Relaxed structures from a DFT study of N2O adsorbed on Mo(110) precovered with 2.3 (EtCp) per nm²

They can include metastable forms and reference structures, such as a clean host or a free molecule. Learned potentials proposed many of the starting structures, and made any amorphous part.

A slab (C28H36Mo100N2O), relaxed in rev-vdW-DF2 with the first 50 atoms held:
167
Lattice="13.6343 0 0 -4.5448 12.8545 0 0 0 25" pbc="T T F"
Mo 0 0 6
Mo 2.727 0 6
Mo 5.454 0 6
Mo 8.181 0 6
Mo 10.907 0 6
Mo -0.909 2.571 6
Mo 1.818 2.571 6
Mo 4.545 2.571 6
Mo 7.272 2.571 6
Mo 9.998 2.571 6
Mo -1.818 5.142 6
Mo 0.909 5.142 6
Mo 3.636 5.142 6
Mo 6.363 5.142 6
Mo 9.089 5.142 6
Mo -2.727 7.713 6
Mo 0 7.713 6
Mo 2.727 7.713 6
Mo 5.454 7.713 6
Mo 8.181 7.713 6
Mo -3.636 10.284 6
Mo -0.909 10.284 6
Mo 1.818 10.284 6
Mo 4.545 10.284 6
Mo 7.272 10.284 6
Mo 0.909 1.286 8.226
Mo 3.636 1.286 8.226
Mo 6.363 1.286 8.226
Mo 9.089 1.286 8.226
Mo 11.816 1.286 8.226
Mo 0 3.856 8.226
Mo 2.727 3.856 8.226
Mo 5.454 3.856 8.226
Mo 8.181 3.856 8.226
Mo 10.907 3.856 8.226
Mo -0.909 6.427 8.226
Mo 1.818 6.427 8.226
Mo 4.545 6.427 8.226
Mo 7.272 6.427 8.226
Mo 9.999 6.427 8.226
Mo -1.818 8.998 8.226
Mo 0.909 8.998 8.226
Mo 3.636 8.998 8.226
Mo 6.363 8.998 8.226
Mo 9.089 8.998 8.226
Mo -2.727 11.569 8.226
Mo 0 11.569 8.226
Mo 2.727 11.569 8.226
Mo 5.454 11.569 8.226
Mo 8.181 11.569 8.226
Mo 8.152 0.008 10.436
Mo 13.62 0.029 10.439
Mo 1.826 2.562 10.431
Mo 3.666 5.144 10.446
Mo 6.401 5.134 10.447
Mo 11.81 5.139 10.389
Mo 5.463 7.729 10.422
Mo 8.174 7.712 10.435
Mo -3.64 10.316 10.445
Mo 0.922 12.84 10.427
Mo 6.359 12.842 10.441
Mo 9.987 2.548 10.453
Mo 4.553 2.562 10.48
Mo 7.268 2.578 10.466
Mo 12.712 2.593 10.463
Mo 0.919 5.135 10.493
Mo 9.118 5.129 10.468
Mo -0.008 7.712 10.474
Mo 2.735 7.706 10.456
Mo 10.883 7.718 10.488
Mo -0.909 10.27 10.465
Mo 1.79 10.286 10.453
Mo 4.512 10.3 10.461
Mo 7.268 10.275 10.457
Mo -1.781 12.842 10.453
Mo 0.898 1.304 12.542
Mo 0.032 3.842 12.524
Mo 7.305 6.412 12.531
Mo 10.005 6.454 12.55
Mo 3.653 8.992 12.548
Mo 5.448 11.584 12.543
Mo 3.612 1.269 12.554
Mo 9.141 1.343 12.607
Mo 4.608 6.386 12.607
Mo -0.916 6.454 12.61
Mo 6.314 8.989 12.552
Mo -2.851 11.607 12.619
Mo 6.332 1.227 12.669
Mo 11.782 1.296 12.698
Mo 8.219 3.827 12.713
Mo 5.497 3.891 12.701
Mo 10.975 3.935 12.685
Mo 0.927 8.908 12.666
Mo 8.996 8.973 12.708
Mo 2.74 11.567 12.685
Mo 8.143 11.603 12.686
Mo 2.747 3.792 12.75
Mo 1.994 6.385 12.818
Mo -1.941 9.18 12.784
Mo 0.047 11.516 12.771
O -0.387 9.781 13.875
N 0.274 7.163 13.986
N 1.331 7.739 14.414
C 4.846 0.695 14.624
C 10.313 1.623 14.613
C 9.096 2.523 14.624
C 4.793 5.25 14.629
C 9.558 11.348 14.631
C 11.484 2.538 14.694
C 4.301 3.848 14.724
C 9.604 3.912 14.726
C 3.568 6.116 14.681
C 8.402 10.42 14.713
C -2.862 10.475 14.652
C 6.209 1.173 14.827
C 2.409 5.2 14.811
C 10.296 9.072 14.761
C 2.49 12.822 14.836
H 3.967 1.314 14.864
C 11.042 3.909 14.915
C 8.856 9.054 14.947
C 0.254 12.118 14.885
C 2.859 3.829 14.964
H 6.144 8.198 15.043
H 3.696 9.549 14.986
C 1.635 11.65 14.971
H 12.444 2.216 15.115
H 7.429 10.742 15.096
H 4.918 3.084 15.192
H 9.002 4.717 15.163
H 5.656 5.551 15.233
H -2.72 8.291 15.218
H -4.067 12.256 15.243
H 3.511 12.832 15.22
H 10.292 0.74 15.264
H 6.483 2.095 15.338
H 8.291 2.232 15.301
H 1.491 5.501 15.323
H 3.588 7.035 15.271
H -2.01 10.768 15.264
H -0.791 4.893 15.541
H 8.371 7.042 15.514
H -0.521 11.672 15.506
H 2.271 1.844 15.637
H 11.413 5.906 15.599
H 1.273 9.66 15.68
H 1.047 3.091 15.797
C 11.771 4.882 15.803
C 2.13 2.902 15.912
C 8.166 8.07 15.866
C 1.95 10.498 15.899
C 6.665 8.278 16.021
C 3.383 9.993 15.954
H 4.11 10.792 16.174
H 6.429 9.262 16.451
H 6.227 7.513 16.68
H 3.487 9.213 16.723
H 8.64 8.154 16.865
H 1.674 10.858 16.912
C 11.596 4.544 17.291
C 2.547 3.125 17.372
H 3.614 2.897 17.515
H 11.984 3.539 17.516
H 10.533 4.565 17.577
H 2.383 4.172 17.671
H -1.499 5.267 17.922
H 1.969 2.48 18.051

A slab (C28H36Mo100N2O), relaxed in rev-vdW-DF2 with the first 50 atoms held:
167
Lattice="13.6343 0 0 -4.5448 12.8545 0 0 0 25" pbc="T T F"
Mo 0 0 6
Mo 2.727 0 6
Mo 5.454 0 6
Mo 8.181 0 6
Mo 10.907 0 6
Mo -0.909 2.571 6
Mo 1.818 2.571 6
Mo 4.545 2.571 6
Mo 7.272 2.571 6
Mo 9.998 2.571 6
Mo -1.818 5.142 6
Mo 0.909 5.142 6
Mo 3.636 5.142 6
Mo 6.363 5.142 6
Mo 9.089 5.142 6
Mo -2.727 7.713 6
Mo 0 7.713 6
Mo 2.727 7.713 6
Mo 5.454 7.713 6
Mo 8.181 7.713 6
Mo -3.636 10.284 6
Mo -0.909 10.284 6
Mo 1.818 10.284 6
Mo 4.545 10.284 6
Mo 7.272 10.284 6
Mo 0.909 1.286 8.226
Mo 3.636 1.286 8.226
Mo 6.363 1.286 8.226
Mo 9.089 1.286 8.226
Mo 11.816 1.286 8.226
Mo 0 3.856 8.226
Mo 2.727 3.856 8.226
Mo 5.454 3.856 8.226
Mo 8.181 3.856 8.226
Mo 10.907 3.856 8.226
Mo -0.909 6.427 8.226
Mo 1.818 6.427 8.226
Mo 4.545 6.427 8.226
Mo 7.272 6.427 8.226
Mo 9.999 6.427 8.226
Mo -1.818 8.998 8.226
Mo 0.909 8.998 8.226
Mo 3.636 8.998 8.226
Mo 6.363 8.998 8.226
Mo 9.089 8.998 8.226
Mo -2.727 11.569 8.226
Mo 0 11.569 8.226
Mo 2.727 11.569 8.226
Mo 5.454 11.569 8.226
Mo 8.181 11.569 8.226
Mo -0.008 0.036 10.43
Mo 2.758 0.007 10.438
Mo -1.814 5.146 10.378
Mo 6.38 5.141 10.442
Mo 5.464 7.72 10.428
Mo 8.18 7.708 10.44
Mo -3.645 10.309 10.426
Mo 1.793 10.286 10.431
Mo 0.936 12.845 10.432
Mo 6.346 12.825 10.422
Mo 8.161 0.018 10.476
Mo 10.013 2.531 10.47
Mo 1.828 2.563 10.457
Mo 4.555 2.557 10.484
Mo 7.286 2.585 10.467
Mo 12.713 2.592 10.47
Mo 0.918 5.136 10.494
Mo 3.653 5.146 10.452
Mo 9.103 5.124 10.461
Mo -0.006 7.718 10.478
Mo 2.733 7.708 10.463
Mo 10.878 7.719 10.488
Mo -0.914 10.28 10.453
Mo 4.502 10.295 10.473
Mo 7.272 10.268 10.459
Mo 5.453 11.524 12.55
Mo 3.697 1.212 12.571
Mo 0.913 1.282 12.556
Mo -0.059 3.812 12.57
Mo 8.167 3.873 12.604
Mo 4.586 6.372 12.634
Mo 7.3 6.413 12.557
Mo 10.004 6.447 12.586
Mo -0.926 6.479 12.599
Mo 3.643 8.964 12.555
Mo 6.321 8.97 12.55
Mo -2.837 11.626 12.576
Mo 11.83 1.199 12.681
Mo 6.401 1.293 12.7
Mo 9.2 1.337 12.663
Mo 2.718 3.783 12.719
Mo 5.482 3.889 12.704
Mo 10.922 3.998 12.665
Mo 0.953 8.909 12.678
Mo 0.034 11.522 12.689
Mo 2.727 11.517 12.748
Mo 8.166 11.57 12.684
Mo 1.966 6.375 12.827
Mo 9.033 8.972 12.771
Mo -1.927 9.19 12.761
O -0.392 9.828 13.848
N 0.251 7.175 14.002
N 1.3 7.746 14.447
C 5.236 0.394 14.62
C 10.606 1.66 14.615
C 9.842 2.977 14.581
C 12.128 3.508 14.636
C 4.717 5.144 14.63
C -4.051 11.48 14.619
C 12.053 2.02 14.707
C 4.204 3.745 14.679
C 3.495 6.021 14.691
C 8.463 10.5 14.708
C -2.798 10.677 14.655
C 1.218 11.832 14.654
C 7.566 0.436 14.816
C 10.792 4.074 14.829
C 2.326 5.112 14.807
C -3.202 9.257 14.787
C 6.386 1.259 14.885
C 2.769 3.735 14.929
C 2.677 11.869 14.901
C 8.994 9.155 14.991
H 4.256 0.633 15.062
H 4.789 2.943 15.124
H 8.852 3.066 15.059
H -0.646 4.052 15.058
H 7.122 6.898 15.093
H 5.275 10.82 15.092
H 8.511 0.804 15.201
H -2.543 8.513 15.249
H 7.505 10.777 15.16
H -1.929 11.037 15.214
H 0.668 11.046 15.182
H -4.089 12.413 15.191
H 10.305 0.857 15.295
H 1.404 5.421 15.306
H 5.562 5.417 15.269
H 3.524 6.927 15.302
H 12.679 1.474 15.425
H 6.381 2.217 15.402
H 9.485 5.644 15.425
H 2.39 1.707 15.532
H 11.213 6.047 15.525
H 6.309 8.416 15.532
H 1.012 2.785 15.709
C 10.476 5.245 15.715
H 2.979 9.909 15.706
C 2.105 2.73 15.838
C 7.057 7.68 15.875
C 3.281 10.945 15.941
C 8.426 8.3 16.103
C 4.796 11.033 16.072
H 9.152 7.506 16.332
H 5.126 12.027 16.412
H 6.672 7.208 16.794
H 5.176 10.293 16.792
H 2.824 11.184 16.925
H 8.384 8.94 17.008
C 10.477 4.876 17.206
C 2.465 2.959 17.313
H 9.73 4.095 17.418
H 3.55 2.865 17.473
H 11.462 4.492 17.511
H 2.163 3.966 17.638
H 10.244 5.75 17.833
H 1.962 2.225 17.96

A slab (C28H36Mo100N2O), relaxed in rev-vdW-DF2 with the first 50 atoms held:
167
Lattice="13.6343 0 0 -4.5448 12.8545 0 0 0 25" pbc="T T F"
Mo 0 0 6
Mo 2.727 0 6
Mo 5.454 0 6
Mo 8.181 0 6
Mo 10.907 0 6
Mo -0.909 2.571 6
Mo 1.818 2.571 6
Mo 4.545 2.571 6
Mo 7.272 2.571 6
Mo 9.998 2.571 6
Mo -1.818 5.142 6
Mo 0.909 5.142 6
Mo 3.636 5.142 6
Mo 6.363 5.142 6
Mo 9.089 5.142 6
Mo -2.727 7.713 6
Mo 0 7.713 6
Mo 2.727 7.713 6
Mo 5.454 7.713 6
Mo 8.181 7.713 6
Mo -3.636 10.284 6
Mo -0.909 10.284 6
Mo 1.818 10.284 6
Mo 4.545 10.284 6
Mo 7.272 10.284 6
Mo 0.909 1.286 8.226
Mo 3.636 1.286 8.226
Mo 6.363 1.286 8.226
Mo 9.089 1.286 8.226
Mo 11.816 1.286 8.226
Mo 0 3.856 8.226
Mo 2.727 3.856 8.226
Mo 5.454 3.856 8.226
Mo 8.181 3.856 8.226
Mo 10.907 3.856 8.226
Mo -0.909 6.427 8.226
Mo 1.818 6.427 8.226
Mo 4.545 6.427 8.226
Mo 7.272 6.427 8.226
Mo 9.999 6.427 8.226
Mo -1.818 8.998 8.226
Mo 0.909 8.998 8.226
Mo 3.636 8.998 8.226
Mo 6.363 8.998 8.226
Mo 9.089 8.998 8.226
Mo -2.727 11.569 8.226
Mo 0 11.569 8.226
Mo 2.727 11.569 8.226
Mo 5.454 11.569 8.226
Mo 8.181 11.569 8.226
Mo -0.005 0.03 10.437
Mo 2.754 0.004 10.442
Mo -1.809 5.143 10.377
Mo 3.653 5.146 10.45
Mo 6.383 5.144 10.442
Mo 5.462 7.724 10.428
Mo 8.177 7.71 10.437
Mo 1.792 10.289 10.432
Mo 9.989 10.304 10.434
Mo 0.933 12.845 10.431
Mo 6.344 12.827 10.419
Mo 8.158 0.021 10.479
Mo 10.014 2.53 10.472
Mo 1.829 2.562 10.456
Mo 4.554 2.558 10.485
Mo 7.287 2.586 10.467
Mo 12.714 2.591 10.471
Mo 0.922 5.136 10.495
Mo 9.107 5.12 10.461
Mo -0.006 7.718 10.478
Mo 2.732 7.709 10.462
Mo 10.882 7.715 10.477
Mo -0.917 10.279 10.456
Mo 4.499 10.297 10.475
Mo 7.264 10.273 10.452
Mo 7.297 6.401 12.546
Mo 5.459 11.528 12.545
Mo 3.69 1.216 12.576
Mo 0.918 1.278 12.564
Mo -0.046 3.807 12.568
Mo 8.173 3.877 12.606
Mo 4.591 6.383 12.633
Mo 10.011 6.44 12.571
Mo -0.921 6.475 12.598
Mo 3.642 8.974 12.558
Mo 6.319 8.969 12.559
Mo -2.846 11.613 12.597
Mo 11.834 1.189 12.678
Mo 6.397 1.3 12.695
Mo 9.202 1.338 12.667
Mo 2.727 3.79 12.729
Mo 5.483 3.894 12.703
Mo 10.926 3.995 12.678
Mo 0.953 8.911 12.68
Mo 9.02 8.98 12.714
Mo 0.024 11.523 12.687
Mo 8.16 11.573 12.684
Mo 1.97 6.378 12.829
Mo -1.927 9.186 12.765
Mo 2.722 11.524 12.761
O -0.391 9.83 13.848
N 0.249 7.176 14.003
N 1.295 7.75 14.448
C 5.219 0.43 14.602
C 10.625 1.649 14.618
C 9.882 2.977 14.603
C 12.172 3.474 14.614
C 4.737 5.189 14.634
C -2.828 10.553 14.648
C 9.563 11.385 14.632
C 1.19 11.863 14.646
C 12.08 1.987 14.7
C 4.234 3.784 14.688
C 3.508 6.053 14.696
C 8.436 10.429 14.746
C 7.549 0.457 14.793
C 10.849 4.058 14.846
C 2.345 5.136 14.814
C 10.368 9.138 14.778
C 6.375 1.289 14.87
C 2.799 3.763 14.94
C 2.648 11.893 14.904
H 4.239 0.677 15.042
H -0.589 4.007 15.026
C 8.934 9.081 14.973
H 4.824 2.989 15.138
H 8.894 3.077 15.084
H 7.464 10.727 15.146
H 8.498 0.821 15.174
H -2.622 8.372 15.221
H 6.185 8.454 15.249
H -1.962 10.888 15.226
H 0.634 11.088 15.185
H -4.085 12.309 15.221
H 10.316 0.844 15.291
H 1.423 5.439 15.317
H 5.589 5.476 15.259
H 3.529 6.965 15.299
H 8.317 7.051 15.302
H 5.287 11.035 15.314
H 12.701 1.442 15.423
H 6.381 2.242 15.398
H 2.436 1.739 15.571
H 9.578 5.59 15.596
H 11.298 6.024 15.555
H 1.052 2.808 15.736
H 3.02 9.949 15.737
C 10.593 5.204 15.783
C 8.254 8.024 15.819
C 2.145 2.764 15.864
C 3.223 11.005 15.989
C 6.801 8.312 16.161
C 4.708 11.215 16.243
H 4.922 12.236 16.594
H 6.359 7.472 16.718
H 8.831 7.913 16.758
H 6.707 9.214 16.779
H 2.67 11.209 16.93
H 5.073 10.521 17.011
C 2.505 3.015 17.335
C 10.73 4.795 17.257
H 3.591 2.934 17.494
H 10.021 3.991 17.51
H 11.745 4.427 17.469
H 2.194 4.024 17.647
H 10.531 5.647 17.924
H 2.01 2.285 17.993

A slab (C28H36Mo100N2O), relaxed in rev-vdW-DF2 with the first 50 atoms held:
167
Lattice="13.6343 0 0 -4.5448 12.8545 0 0 0 25" pbc="T T F"
Mo 0 0 6
Mo 2.727 0 6
Mo 5.454 0 6
Mo 8.181 0 6
Mo 10.907 0 6
Mo -0.909 2.571 6
Mo 1.818 2.571 6
Mo 4.545 2.571 6
Mo 7.272 2.571 6
Mo 9.998 2.571 6
Mo -1.818 5.142 6
Mo 0.909 5.142 6
Mo 3.636 5.142 6
Mo 6.363 5.142 6
Mo 9.089 5.142 6
Mo -2.727 7.713 6
Mo 0 7.713 6
Mo 2.727 7.713 6
Mo 5.454 7.713 6
Mo 8.181 7.713 6
Mo -3.636 10.284 6
Mo -0.909 10.284 6
Mo 1.818 10.284 6
Mo 4.545 10.284 6
Mo 7.272 10.284 6
Mo 0.909 1.286 8.226
Mo 3.636 1.286 8.226
Mo 6.363 1.286 8.226
Mo 9.089 1.286 8.226
Mo 11.816 1.286 8.226
Mo 0 3.856 8.226
Mo 2.727 3.856 8.226
Mo 5.454 3.856 8.226
Mo 8.181 3.856 8.226
Mo 10.907 3.856 8.226
Mo -0.909 6.427 8.226
Mo 1.818 6.427 8.226
Mo 4.545 6.427 8.226
Mo 7.272 6.427 8.226
Mo 9.999 6.427 8.226
Mo -1.818 8.998 8.226
Mo 0.909 8.998 8.226
Mo 3.636 8.998 8.226
Mo 6.363 8.998 8.226
Mo 9.089 8.998 8.226
Mo -2.727 11.569 8.226
Mo 0 11.569 8.226
Mo 2.727 11.569 8.226
Mo 5.454 11.569 8.226
Mo 8.181 11.569 8.226
Mo 0.008 0.009 10.425
Mo 5.475 0.015 10.443
Mo 4.523 2.568 10.447
Mo 9.992 2.564 10.44
Mo 3.639 5.112 10.444
Mo -1.806 5.164 10.443
Mo 0.021 7.722 10.424
Mo 5.46 7.706 10.407
Mo -0.916 10.272 10.442
Mo 7.259 10.264 10.447
Mo 8.202 -0.001 10.457
Mo 1.81 2.561 10.469
Mo 7.255 2.603 10.451
Mo 12.711 2.584 10.477
Mo 0.923 5.142 10.458
Mo 9.112 5.128 10.477
Mo 6.361 5.16 10.464
Mo 2.74 7.698 10.46
Mo 8.196 7.692 10.469
Mo 10.899 7.73 10.466
Mo 1.803 10.294 10.456
Mo 4.523 10.286 10.461
Mo 9.975 10.294 10.474
Mo -1.804 12.834 10.471
Mo 6.385 12.839 10.472
Mo 9.115 1.268 12.54
Mo 11.827 1.282 12.541
Mo 0.92 8.945 12.535
Mo -1.834 9.007 12.545
Mo -2.741 11.566 12.54
Mo 6.342 1.239 12.611
Mo 0.927 1.298 12.556
Mo 8.174 3.809 12.571
Mo -0.898 6.399 12.601
Mo 1.828 6.396 12.593
Mo 7.284 6.373 12.591
Mo 4.562 6.513 12.642
Mo 3.6 9.027 12.568
Mo 6.374 9.037 12.588
Mo 3.676 1.227 12.677
Mo 5.469 3.846 12.716
Mo 10.883 3.832 12.731
Mo -0.023 3.882 12.713
Mo 2.766 3.893 12.661
Mo 10.038 6.435 12.722
Mo 9.038 8.97 12.717
Mo -0.015 11.506 12.701
Mo 5.466 11.531 12.719
Mo 2.725 11.598 12.712
Mo 8.218 11.606 12.716
C 3.305 5.415 14.528
C 6.455 0.089 14.635
C 5.206 0.932 14.643
C 3.942 4.036 14.64
C -0.758 5.273 14.642
C 5.662 5.65 14.56
C -1.965 6.176 14.639
C 7.462 9.273 14.633
C 6.245 10.168 14.629
C -1.287 3.884 14.724
C 10.486 5.285 14.738
C 8.634 10.177 14.735
C 1.445 11.532 14.714
C 6.757 11.559 14.729
C -0.479 12.845 14.725
C 5.402 4.216 14.818
C 4.402 6.418 14.76
C 10.901 3.903 14.946
H 6.608 6.084 14.944
C 0.001 11.484 14.912
C 8.2 11.552 14.932
H 8.255 2.86 15
H 3.234 9.015 15.043
H 2.382 5.607 15.098
H 3.102 0.285 15.153
H -0.701 3.075 15.178
H 3.457 3.235 15.207
H 9.537 5.636 15.163
H -1.926 7.089 15.244
H 9.585 9.846 15.17
H 5.391 9.878 15.246
H 2.064 10.744 15.152
H 6.157 12.364 15.171
H 7.292 0.412 15.264
H 5.199 1.816 15.283
H 0.084 5.56 15.277
H 7.435 8.371 15.254
H -1.758 10.414 15.507
H 13.14 0.701 15.586
H 10.518 1.917 15.647
H 5.982 3.652 15.553
H -0.274 9.461 15.561
H -3.632 12.496 15.604
C -0.688 10.463 15.781
C 8.921 12.527 15.828
C 10.235 2.951 15.913
C 4.328 7.362 15.938
H 2.19 7.845 15.871
C 3.169 8.348 15.929
C 8.718 3.067 15.991
H 5.281 7.913 16
H 8.4 4.071 16.313
H 8.3 2.339 16.704
H 3.177 8.986 16.828
H 10.656 3.141 16.922
H 4.273 6.751 16.865
O 2.245 1.883 17.157
N 1.747 2.964 17.208
N 1.272 3.994 17.253
C -0.545 10.78 17.277
C 8.685 12.231 17.316
H -0.988 11.758 17.516
H 0.516 10.81 17.57
H 9.028 11.217 17.573
H 7.614 12.296 17.564
H -1.047 10.017 17.892
H 0.14 0.09 17.952

A slab (C28H36Mo100N2O), relaxed in rev-vdW-DF2 with the first 50 atoms held:
167
Lattice="13.6343 0 0 -4.5448 12.8545 0 0 0 25" pbc="T T F"
Mo 0 0 6
Mo 2.727 0 6
Mo 5.454 0 6
Mo 8.181 0 6
Mo 10.907 0 6
Mo -0.909 2.571 6
Mo 1.818 2.571 6
Mo 4.545 2.571 6
Mo 7.272 2.571 6
Mo 9.998 2.571 6
Mo -1.818 5.142 6
Mo 0.909 5.142 6
Mo 3.636 5.142 6
Mo 6.363 5.142 6
Mo 9.089 5.142 6
Mo -2.727 7.713 6
Mo 0 7.713 6
Mo 2.727 7.713 6
Mo 5.454 7.713 6
Mo 8.181 7.713 6
Mo -3.636 10.284 6
Mo -0.909 10.284 6
Mo 1.818 10.284 6
Mo 4.545 10.284 6
Mo 7.272 10.284 6
Mo 0.909 1.286 8.226
Mo 3.636 1.286 8.226
Mo 6.363 1.286 8.226
Mo 9.089 1.286 8.226
Mo 11.816 1.286 8.226
Mo 0 3.856 8.226
Mo 2.727 3.856 8.226
Mo 5.454 3.856 8.226
Mo 8.181 3.856 8.226
Mo 10.907 3.856 8.226
Mo -0.909 6.427 8.226
Mo 1.818 6.427 8.226
Mo 4.545 6.427 8.226
Mo 7.272 6.427 8.226
Mo 9.999 6.427 8.226
Mo -1.818 8.998 8.226
Mo 0.909 8.998 8.226
Mo 3.636 8.998 8.226
Mo 6.363 8.998 8.226
Mo 9.089 8.998 8.226
Mo -2.727 11.569 8.226
Mo 0 11.569 8.226
Mo 2.727 11.569 8.226
Mo 5.454 11.569 8.226
Mo 8.181 11.569 8.226
Mo 5.439 0.006 10.45
Mo 1.811 2.558 10.443
Mo 7.286 2.558 10.416
Mo 9.981 2.592 10.448
Mo 12.718 2.557 10.45
Mo 0.909 5.109 10.431
Mo 9.106 5.149 10.443
Mo 5.452 7.713 10.443
Mo -0.89 10.273 10.432
Mo 4.587 10.3 10.406
Mo 7.288 10.305 10.439
Mo -4.544 12.85 10.376
Mo 10.909 0.028 10.454
Mo 4.551 2.571 10.476
Mo -1.795 5.135 10.474
Mo 6.376 5.139 10.473
Mo 3.626 5.152 10.453
Mo -0.004 7.717 10.488
Mo 2.737 7.718 10.454
Mo 8.163 7.709 10.472
Mo 10.899 7.718 10.475
Mo -3.62 10.268 10.466
Mo 1.825 10.29 10.472
Mo -1.802 12.843 10.45
Mo 3.623 12.841 10.467
Mo 11.8 1.309 12.545
Mo 2.749 11.543 12.524
Mo -2.754 11.553 12.521
Mo 0.914 1.279 12.571
Mo 10.935 3.836 12.555
Mo 5.439 3.87 12.556
Mo -0.866 6.397 12.557
Mo 7.268 6.388 12.583
Mo 10.009 6.425 12.572
Mo 1.832 6.47 12.616
Mo 3.62 8.981 12.576
Mo 8.156 11.544 12.601
Mo 3.586 1.282 12.676
Mo 6.376 1.31 12.708
Mo 9.104 1.268 12.658
Mo 0.014 3.802 12.721
Mo 8.197 3.843 12.732
Mo 2.717 3.852 12.674
Mo 4.612 6.355 12.74
Mo 6.334 8.971 12.658
Mo 9.044 9.026 12.691
Mo 0.007 11.576 12.689
Mo 5.501 11.555 12.672
Mo -1.836 9.017 12.808
Mo 0.831 9.027 12.806
N 2.353 8.133 13.923
C 1.986 1.483 14.62
C 0.745 2.337 14.647
C 6.515 3.031 14.58
O 3.979 6.733 14.613
N 2.541 7.01 14.643
C 8.23 10.421 14.628
C -1.836 10.776 14.603
C 6.999 11.3 14.645
C 3.124 2.429 14.728
C 8.75 2.391 14.72
C 7.765 9.021 14.74
C 5.85 10.345 14.701
C 7.905 1.176 14.754
C 6.503 1.574 14.844
C 7.878 3.581 14.845
C 1.179 3.738 14.844
C -0.332 9.027 14.812
C 0.436 10.301 14.804
C -0.511 11.416 14.809
H 5.649 3.649 14.891
C 2.617 3.763 14.937
C 6.332 8.998 14.9
C -1.779 9.331 14.942
H -2.743 11.337 14.892
H 7.396 6.33 14.998
H 8.388 8.223 15.15
H 4.872 10.633 15.105
H 8.25 0.241 15.202
H 1.992 0.578 15.235
H -0.117 1.981 15.219
H 4.084 2.131 15.153
H 9.733 2.407 15.2
H -0.713 4.741 15.172
H 3.184 4.6 15.35
H 10.402 6.872 15.256
H 0.073 8.148 15.321
H 5.739 8.186 15.321
H 1.412 10.37 15.29
H 9.057 10.748 15.264
H 10.722 0.294 15.404
H 12.483 0.195 15.455
H 5.797 1.062 15.501
H 0.736 5.724 15.507
H -0.379 12.276 15.471
C 0.308 4.715 15.605
C 7.016 12.466 15.627
C 8.124 4.547 15.983
H 9.189 4.839 15.964
H 6.172 5.553 16.027
C 7.245 5.786 15.958
H -1.681 6.752 16.107
C 10.966 7.236 16.138
C -2.551 8.756 16.112
H 10.079 9.205 16.146
H 7.498 6.483 16.771
H 7.962 4.011 16.942
H 10.446 6.892 17.046
H -2.044 9.089 17.042
C 0.207 4.327 17.09
C 6.949 12.024 17.095
H -0.238 3.329 17.219
H 7.792 11.362 17.348
H 6.02 11.472 17.301
H 1.206 4.317 17.552
H -0.417 5.051 17.635
H 11.53 0.038 17.769
